First-principles data

compound, space group, functional, r²SCAN bandgap including SOC [eV]
Y₂Sc₄C₃S₃, C2/c, r²SCAN+SOC, 0.14
CsSrGaF6, P312, r²SCAN+SOC, 6.67
K₃PS₃, P2₁3, r²SCAN+SOC, 2.95
CsHg₂InCl₄, P1, r²SCAN+SOC, 2.48
Cs₄HCl₂F, P2/m, r²SCAN+SOC, 3.77
LiBiMgF₆, P3̄1c, r²SCAN+SOC, 4.59
Ca₄GeSi, R3̄m, r²SCAN+SOC, 0.77
C11H17CdCl2N3, P-1, r²SCAN+SOC, 2.53
CaSn(CO₃)₂, R3̄, r²SCAN+SOC, 3.92
K₂Ca(TeO₃)₂, R3̄m, r²SCAN+SOC, 4.07
aluminogermanate sodalite Na₄Al₃Ge₃O₁₂I, -, r²SCAN+SOC, 3.89
Cs₆AuI₂Br₃, C2/m, r²SCAN+SOC, 3.70
LuAuSn, F4̄3m, r²SCAN+SOC, 0.00
Bi₁₄O₁₆(SO₂)(SO₄)₄, C2, r²SCAN+SOC, 1.09
C₁₃H₁₈BrNO, P2₁, r²SCAN+SOC, 4.09
K₂TlGaI₄, P2/m, r²SCAN+SOC, 3.00
Li₂CaCdCl₆, R3, r²SCAN+SOC, 4.95
C₈H₁₅N₅O₈, P1̄, r²SCAN+SOC, 3.49
Zr(SeO₄)₂, Pnma, r²SCAN+SOC, 3.61
SrYbI2F2, P4mm, r²SCAN+SOC, 0.47
BaSnV₂O₈, C2/m, r²SCAN+SOC, 3.67
RbSrBrCl₂, P4/mbm, r²SCAN+SOC, 5.36
KCaI₂Br, P2₁/m, r²SCAN+SOC, 3.99
Mg3SeS2, Immm, r²SCAN+SOC, 2.93
CsKPb₂Cl₆, R3, r²SCAN+SOC, 2.03
Na₂SnGeP₂, P3m1, r²SCAN+SOC, 0.78
C18H14N2O, C2/c, r²SCAN+SOC, 2.02
La₂YSbO₇, Imma, r²SCAN+SOC, 3.55
Cs2PbBe2Se4, C2/m, r²SCAN+SOC, 1.32
BaBeP₂O₇, P1̄, r²SCAN+SOC, 6.61
Ca(ClO₄)₂·4H₂O, P1̄, r²SCAN+SOC, 6.38
Rb₂PdBr₂Cl₂, Cmmm, r²SCAN+SOC, 1.50